Simulation summary

| compound | space group | method | result |
|---|---|---|---|
| MgPtGe | F$\bar{4}$3m, no. 216 | r2SCAN | absorptive part of the interband relative permittivity at 3 eV 3.4; absorptive part of the interband relative permittivity at 5 eV 6.8 |
| Zr$_{2}$WSi$_{2}$ | P4/mbm, no. 127 | r2SCAN | absorptive part of the interband relative permittivity at 0.5 eV 63; absorptive part of the interband relative permittivity at 0.75 eV 38; absorptive part of the interband relative permittivity at 1 eV 32; absorptive part of the interband relative permittivity at 1.25 eV 34; absorptive part of the interband relative permittivity at 1.5 eV 30; absorptive part of the interband relative permittivity at 2 eV 20 |
| La$_{2}$Pd$_{4}$InSn | P$\bar{3}$m1, no. 164 | r2SCAN | absorptive part of the interband relative permittivity at 0.5 eV 87; absorptive part of the interband relative permittivity at 0.75 eV 36; absorptive part of the interband relative permittivity at 1 eV 23; absorptive part of the interband relative permittivity at 1.25 eV 12; absorptive part of the interband relative permittivity at 1.5 eV 11; absorptive part of the interband relative permittivity at 2 eV 5.8 |
| CaMg3Pd | Cmmm | r2SCAN | absorptive part of the interband relative permittivity at 3 eV 3.8; absorptive part of the interband relative permittivity at 5 eV 3.1 |
| orthorhombic PtSi | - | r2SCAN | absorptive part of the interband relative permittivity at 3 eV 18; absorptive part of the interband relative permittivity at 5 eV 12 |
| Ca$_{2}$Ir$_{4}$ZnAs$_{3}$ | P$\bar{4}$m2, no. 115 | r2SCAN | absorptive part of the interband relative permittivity at 3 eV 11; absorptive part of the interband relative permittivity at 5 eV 6.0 |
| Y$_{3}$Mg$_{3}$Pd$_{2}$Cu | P$\bar{6}$2m, no. 189 | r2SCAN | absorptive part of the interband relative permittivity at 0.5 eV 89; absorptive part of the interband relative permittivity at 0.75 eV 69; absorptive part of the interband relative permittivity at 1 eV 37; absorptive part of the interband relative permittivity at 1.25 eV 20; absorptive part of the interband relative permittivity at 1.5 eV 17; absorptive part of the interband relative permittivity at 2 eV 15 |
| Pd$_{3}$CuZn$_{2}$ | P4/mmm, no. 123 | r2SCAN | absorptive part of the interband relative permittivity at 3 eV 9.6; absorptive part of the interband relative permittivity at 5 eV 5.9 |
| Hf$_{6}$MnIr$_{5}$ | Immm, no. 71 | r2SCAN | absorptive part of the interband relative permittivity at 3 eV 15; absorptive part of the interband relative permittivity at 5 eV 14 |
| BaSrZn4 | Immm | r2SCAN | absorptive part of the interband relative permittivity at 3 eV 4.3; absorptive part of the interband relative permittivity at 5 eV 3.5 |
| Sc$_{2}$HfGaC | P4/mmm, no. 123 | r2SCAN | absorptive part of the interband relative permittivity at 0.5 eV 0.47; absorptive part of the interband relative permittivity at 0.75 eV 0.06; absorptive part of the interband relative permittivity at 1 eV 0.45; absorptive part of the interband relative permittivity at 1.25 eV 4.7; absorptive part of the interband relative permittivity at 1.5 eV 12; absorptive part of the interband relative permittivity at 2 eV 19 |
| LaYCu$_{2}$As$_{4}$ | P4mm, no. 99 | r2SCAN | absorptive part of the interband relative permittivity at 3 eV 15; absorptive part of the interband relative permittivity at 5 eV 8.1 |
| CaPd3B | Cmcm | r2SCAN | absorptive part of the interband relative permittivity at 3 eV 7.7; absorptive part of the interband relative permittivity at 5 eV 4.0 |
| Ag$_{2}$HfSn | P4/mmm, no. 123 | r2SCAN | absorptive part of the interband relative permittivity at 0.5 eV 39; absorptive part of the interband relative permittivity at 0.75 eV 24; absorptive part of the interband relative permittivity at 1 eV 19; absorptive part of the interband relative permittivity at 1.25 eV 17; absorptive part of the interband relative permittivity at 1.5 eV 15; absorptive part of the interband relative permittivity at 2 eV 16 |
| Ca$_{2}$Ni$_{3}$PtSi$_{4}$ | P$\bar{4}$m2, no. 115 | r2SCAN | absorptive part of the interband relative permittivity at 3 eV 8.1; absorptive part of the interband relative permittivity at 5 eV 6.3 |
| Rh$_{12}$Ir$_{3}$Pt | P4/mmm, no. 123 | r2SCAN | absorptive part of the interband relative permittivity at 3 eV 16; absorptive part of the interband relative permittivity at 5 eV 3.8 |